Calculations on Y7Fe2Se2 (Imm2) with DFT-r2SCAN yield an elastic stiffness C44 of 29.7 GPa, an elastic stiffness C55 of 44.9 GPa and an elastic stiffness C66 of 44.5 GPa. With DFT-r2SCAN, we obtain for ZnTiO3 (P-1) an elastic stiffness C44 of 22.5 GPa, an elastic stiffness C55 of 26.2 GPa, an elastic stiffness C66 of 26.8 GPa, an elastic stiffness C14 of -11.3 GPa, an elastic stiffness C15 of -17.0 GPa and an elastic stiffness C16 of 17.9 GPa. With DFT-r2SCAN, we obtain for barium magnesium germanide (BaMg4Ge2) (P4_2/mnm, No. 136) an elastic stiffness C11 of 82.9 GPa, an elastic stiffness C12 of 29.7 GPa, an elastic stiffness C13 of 23.1 GPa, an elastic stiffness C33 of 99.6 GPa, an elastic stiffness C44 of 32.8 GPa and an elastic stiffness C66 of 28.3 GPa. Calculations on C4H22Cl3O10Pr (P-1) with r2SCAN+rVV10 yield an elastic stiffness C24 of 2.0 GPa, an elastic stiffness C25 of -2.8 GPa, an elastic stiffness C26 of 0.3 GPa, an elastic stiffness C34 of 3.4 GPa, an elastic stiffness C35 of -3.4 GPa and an elastic stiffness C36 of -4.9 GPa. Calculations on C3H16Cd2N2O14S3 (P-1, No. 2) with r2SCAN+rVV10 yield an elastic stiffness C11 of 44.0 GPa, an elastic stiffness C12 of 27.0 GPa, an elastic stiffness C13 of 15.1 GPa, an elastic stiffness C22 of 58.3 GPa, an elastic stiffness C23 of 21.8 GPa and an elastic stiffness C33 of 60.9 GPa. Calculations on rock-salt LaSe (Fm-3m) with r2SCAN+rVV10 yield an elastic stiffness C11 of 188 GPa, an elastic stiffness C12 of 20.3 GPa and an elastic stiffness C44 of 16.7 GPa. Calculations on AuZnGa (F-43m) with DFT-r2SCAN yield an elastic stiffness C11 of 107 GPa, an elastic stiffness C12 of 93.6 GPa and an elastic stiffness C44 of 17.4 GPa. Calculations on ordered Cs0.5Li0.5F (C2/c, No. 15) with DFT-r2SCAN yield an elastic stiffness C11 of 70.7 GPa, an elastic stiffness C12 of 14.8 GPa, an elastic stiffness C13 of 22.0 GPa, an elastic stiffness C22 of 46.6 GPa, an elastic stiffness C23 of 21.4 GPa and an elastic stiffness C33 of 64.6 GPa.